Computed values

## ordered W0.5Mo0.5Te2, sheet, in-plane ε_xx = ε_yy = +1.6%
DFT (r2SCAN) results
remark: doubtful: the k-points may have missed a band edge, or a crossing of bands
ionization potential (IP): 5.0 eV

## PbSe, sheet
hybrid DFT (HSE06) results
ionization potential (IP): 4.6 eV

## CdCaCl4, sheet
rSCAN results
ionization potential (IP): 8.5 eV

## ordered W0.5Mo0.5Se2, sheet
DFT (r2SCAN) results
ionization potential (IP): 5.4 eV

## HfZrS2Se2, sheet, in-plane ε_xx = ε_yy = -2%
DFT (PBE) results
ionization potential (IP): 5.8 eV

## Pt3SeS5, sheet, in-plane ε_xx = ε_yy = +1.5%
DFT (PBE) results
remark: doubtful
ionization potential (IP): 6.3 eV

## LiGaCl4, sheet
DFT (PBEsol) results
ionization potential (IP): 7.8 eV

## AuCl, sheet, in-plane ε_xx = ε_yy = +0.5%
DFT (PBE) results
ionization potential (IP): 5.8 eV